Simulation summary

tetragonal MnCoPt2 (space group I-4m2) / r2SCAN+rVV10 / ΔHf: -0.34 eV/atom
hexagonal SrMgS2 (space group P6_3mc) / HSE06 / calculated smallest direct band-gap energy Eg,dir: 3.51 eV
Li3Nb3Se2S4 (space group P-62m) / HSEsol / total magnetic moment per atom: 0.00 μB per atom
Gd2O3 (space group Ia-3) / HSE06 / total magnetic moment per atom: 0.00 μB per atom
monoclinic LuRuO4 (space group P2_1/c) / r2SCAN / crystallographic density Dx: 8.11 g/cm^3 / E_coh per atom: 5.94 eV/atom
CuSnO3 (space group Cc) / r2SCAN / ΔHf: -1.32 eV/atom
tetragonal Sr2CoO3Br (space group P4/nmm) / PBE / volume: 18.1 Å³ per atom
trigonal CaCd2AsP (space group P-3m1) / HSEsol / ΔHf: -0.68 eV/atom
trigonal CaPd3P2 (space group P-3m1) / r2SCAN / ΔHf: -0.71 eV/atom
lepidocrocite (iron oxyhydroxide) (space group Cmc2_1) / G0W0@r2SCAN / smallest same-spin direct gap from G0W0 on top of r²SCAN: 2.77 eV / spin splitting of the conduction band edge (r2SCAN+G0W0): 0.00 eV / r2SCAN+G0W0 band gap: 2.77 eV / quasiparticle spin splitting of the VB edge in r²SCAN-based G_0W_0: 0.00 eV
hexagonal BaMgSi (space group P6_3/mmc) / r2SCAN / crystallographic density Dx: 3.44 g/cm^3 / formation energy with respect to competing phases: 93 meV/atom / E_coh per atom: 3.19 eV/atom; vs experimental value: BaMgSi (anti-PbFCl type, P4/nmm): density = 3.81 g/cm³ (directly measured density)
cubic Rb3BF6 (space group Fm-3m) / PBE / volume: 16.3 Å³ per atom
Mg3Be4Ti2N6 (space group I4/mmm) / r2SCAN / total magnetic moment per atom: 0.00 μB per atom
LiSiBO4 (space group I-4) / r2SCAN / calculated bandgap energy: 7.45 eV
orthorhombic CaSiN2 (calcium silicon nitride) (space group P2_12_12_1) / r2SCAN / crystallographic density Dx: 3.35 g/cm^3 / formation energy with respect to competing phases: 16 meV/atom / E_coh per atom: 5.51 eV/atom
monoclinic Mg2TeO5 (space group C2/c) / AFQMC on cohesion (against r2SCAN) / AFQMC correction to the cohesive energy: -0.05 eV/atom
Cu3FeF6 (space group P-31m) / r2SCAN / volume: 12.9 Å³ per atom
defect chalcopyrite mercury gallium telluride / HSEsol / calculated bandgap energy: 1.51 eV
tetragonal NaHF2 (sodium bifluoride) (space group I-42d) / PBE / ΔHf: -2.19 eV/atom; vs experimental value: NaHF2 (R-3m): formation enthalpy = -915.1 kJ/mol (298 K)
triclinic ordered Au2Te0.3S0.7 (space group P1) / HSEsol / calculated smallest direct band-gap energy Eg,dir: 2.33 eV / crystallographic density Dx: 9.84 g/cm^3 / formation energy with respect to competing phases: 44 meV/atom
monoclinic Li3BN2 (lithium boron nitride) (space group C2/m) / r2SCAN+rVV10 / lowest zone-center optical phonon frequency: 88 cm-1 / highest phonon frequency at Γ with the non-analytical term correction: 1838 cm-1
monoclinic VO(OH)2 (vanadyl hydroxide) (space group C2/c) / r2SCAN+rVV10 / volume: 8.3 Å³ per atom
Rb2VO3 (space group C2/m) / r2SCAN+U / crystallographic density Dx: 3.82 g/cm^3 / formation energy with respect to competing phases: 35 meV/atom
Na3VO4·3H2O (space group R3) / r2SCAN / total magnetic moment per atom: 0.00 μB per atom